[SevenNet-l3i5 (machine-learned potential)] monoclinic SrYAgSe₃ (strontium yttrium silver selenide) (space group P2₁/m, no. 11): wavenumber of the lowest-lying optical phonon at the Brillouin zone centre (negative if imaginary) = 42.38 cm^-1
[PET-OMat-S (machine-learned potential)] monoclinic intermetallic Ti₂WCu₄Al (space group P2₁/m, no. 11): wavenumber of the lowest-lying optical phonon at the Brillouin zone centre (negative if imaginary) = 75.46 cm^-1
[PET-OMAD-S (machine-learned potential)] tetragonal SrRuSi₃ (strontium ruthenium silicide) (space group I4mm, no. 107): C44 = 49.84 GPa, polycrystalline Poisson's ratio ν (Hill average) = 0.325
[r2SCAN meta-GGA] orthorhombic La₃Pt₂NiZnSn₂ (space group Amm2, no. 38): lattice parameter a = 4.124 Å, b-axis lattice constant = 13.10 Å, c = 7.547 Å, mass density = 9.517 g/cc, mean NN distance = 2.869 Å, minimum interatomic distance = 2.691 Å
[sX-LDA] tetragonal CsBr₂ (cesium bromide) (space group I4/mmm, no. 139), (110) slab, 13.8 Å film: calculated smallest direct gap = 2.943 eV
[WC] monoclinic Cu₂CdIn₂Se₅ (copper cadmium indium selenide) (space group Cm, no. 8), (010) slab, 4.1 Å film (remark: doubtful: it includes the strain energy of another functional's geometry): E_surf = 0.43 J/m²
[SevenNet-l3i5 (machine-learned potential)] hexagonal Ti₄ZnInO₂ (titanium zinc indium oxide) (space group P-6m2, no. 187), neutral Zn on the Ti site (site 2 of 2), 32-atom cell, from the pure elements: formation energy E_f = 0.78 eV
[DFT (PBEsol)] monoclinic RbSb₂ (rubidium antimonide) (space group C2/m, no. 12), (110) slab, 4.0 Å film: calculated VBM–CBM gap = 0.00 eV
[DFT (PBEsol)] (11-20) rhombohedral intermetallic BaPt₂In surface (space group R-3m, no. 166), 9.3 Å film: E_vac − EF = 3.62 eV
[r2SCAN meta-GGA] (001) tetragonal Hf₂CN surface (space group I4₁/amd, no. 141), 9.1 Å film: E_surf = 1.73 J/m²
[MACE-MPA-0 (machine-learned potential)] Pt7AlGe2 (space group I4/mmm), Sb substituting for Ge, 1 in 6: ΔE_sub = 0.58 eV
[r2SCAN meta-GGA] Nb4InC2P (space group P-6m2), (11-20) surface, 6.4 Å film: electronic DOS in a window of about ±0.2 eV centered on the Fermi energy = 0.588 states/eV per atom